{"formula": "product complex for the gas-phase ligand-exchange reaction AlH(CH3)2 + Zn(C2H5)2 → Al(C2H5)(CH3)2 + ZnH(C2H5)", "case": "spin multiplicity 1", "xc": "r2SCAN-D4//ωB97X-D3(BJ)", "remark": "not checked against measurements", "H(298 K) − ΣH(free reactants, 298 K) [kJ mol⁻¹]": -97.5}
{"formula": "the product complex of the gas-phase ligand exchange Cu(dmap)2 + Si2H6 → CuH(dmap) + CH3N(CH3)CH2CH(CH3)OSiH2SiH3", "case": "doublet; dmap: 1-dimethylamino-2-propoxide", "xc": "PW6B95-D3(BJ)//ωB97X-D3(BJ)", "remark": "not checked against measurements", "H(298 K) − ΣH(free reactants, 298 K) [kJ mol⁻¹]": -38.3}
{"formula": "gas-phase ligand-exchange intermediate (reactants Ni(CH2CHCH2)2 + AlH3, products NiH(CH2CHCH2) + AlH2(CH2CHCH2))", "case": "on the singlet surface, new bonds made with the old ones still present", "xc": "r2SCAN-D4//ωB97X-D3(BJ)", "remark": "not checked against measurements", "H(298 K) − ΣH(free reactants, 298 K) [kJ mol⁻¹]": -107.5}
{"formula": "product complex of the gas-phase ligand exchange RhCp(CO)2 + AlH3 → RhH(CO)2 + AlH2Cp", "case": "spin multiplicity 1", "xc": "r2SCAN-D4//ωB97X-D3(BJ)", "remark": "not checked against measurements", "H(298 K) − ΣH(free reactants, 298 K) [kJ mol⁻¹]": -105.0}
{"formula": "reactant complex of the gas-phase reaction Al(CH3CH(CH3)O)(CH3)2 + Si(OCH3)(OSiH3)3 → Al(OSi(OSiH3)3)(CH3)2 + CH3CH(CH3)OCH3", "case": "singlet; second reactant: a molecular model of a methoxy group; surface modeled: silica", "xc": "r2SCAN-D4//ωB97X-D3(BJ)", "remark": "not checked against measurements", "H(298 K) − ΣH(free reactants, 298 K) [kJ mol⁻¹]": -97.0}
{"formula": "product-side complex along the gas-phase abstraction path from MoO2Cl2 + SiCl3 to MoO2Cl + SiCl4", "case": "multiplicity: doublet", "xc": "PW6B95-D3(BJ)//ωB97X-D3(BJ)", "remark": "not checked against measurements", "H(298 K) − ΣH(free reactants, 298 K) [kJ mol⁻¹]": -70.0}
{"formula": "product complex of the gas-phase protolysis RuCp2 + HCOOH → Ru(HCOO)Cp + CpH", "case": "spin multiplicity 1", "xc": "ωB97M-V//ωB97X-D3(BJ)", "remark": "not checked against measurements", "H(298 K) − ΣH(free reactants, 298 K) [kJ mol⁻¹]": 93.5}
{"formula": "the reactant complex of the gas-phase oxidative addition Ir(acac) + SiH2Cl2 → Ir(SiH2Cl)(acac)Cl", "case": "singlet; acac: acetylacetonate", "xc": "PBE0-D3(BJ)//ωB97X-D3(BJ)", "remark": "not checked against measurements", "H(298 K) − ΣH(free reactants, 298 K) [kJ mol⁻¹]": -91.8}
{"formula": "intermediate in the gas-phase formation of NiHI(PF3)3 from Ni(PF3)3 and HI via oxidative addition", "case": "on the singlet surface, new bonds made with the old ones still present", "xc": "ωB97M-V//ωB97X-D3(BJ)", "remark": "not checked against measurements", "H(298 K) − ΣH(free reactants, 298 K) [kJ mol⁻¹]": -53.6}
{"formula": "intermediate of the gas-phase protolysis Ir(acac)(cod) + HI → Ir(cod)I + Hacac", "case": "singlet, whose only reacting bonds are the old Ir-O and the new Ir-I, off the path; Hacac: acetylacetone (enol), acac: acetylacetonate, cod: 1,5-cyclooctadiene", "xc": "ωB97M-V//ωB97X-D3(BJ)", "remark": "not checked against measurements", "H(298 K) − ΣH(free reactants, 298 K) [kJ mol⁻¹]": -90.8}
{"formula": "intermediate in the gas-phase formation of NiHI(CO)3 from Ni(CO)3 and HI via oxidative addition", "case": "on the singlet surface, new bonds made with the old ones still present", "xc": "PW6B95-D3(BJ)//ωB97X-D3(BJ)", "remark": "not checked against measurements", "H(298 K) − ΣH(free reactants, 298 K) [kJ mol⁻¹]": -20.5}
{"formula": "reactant-side complex in the gas-phase protolytic ligand exchange Zn(C2H5)2 + HN(CH3)2 → Zn(N(CH3)2)(C2H5) + C2H6", "case": "spin multiplicity 1", "xc": "PBE0-D3(BJ)//ωB97X-D3(BJ)", "remark": "not checked against measurements", "H(298 K) − ΣH(free reactants, 298 K) [kJ mol⁻¹]": -45.2}